Simulation summary

| Formula | System | Theory | Remark | Initial-state O 1s binding-energy shift (relative to its element's mean in the defect-free film) [eV] | Initial-state O 1s binding-energy shift (relative to the same atom without the defect) [eV] |
|---|---|---|---|---|---|
| amorphous ternary oxide containing indium and zinc in a mole ratio of 1 to 1 | O atom (bonded to 3 In and 1 Zn; 2.51 Å from the defect) at interstitial H (charge -1; as H on metal; nearest metals Zn at 1.7 Å, In at 1.8 Å, Zn at 2.7 Å, Zn at 2.8 Å and Zn at 2.8 Å) | r²SCAN | not checked against measurements; a learned potential made the glass; usually not the lowest form at this charge; without the cell's charged background, about 0.2 eV higher per unit of positive charge; with the core hole its sign may differ | 0.38 | -0.44 |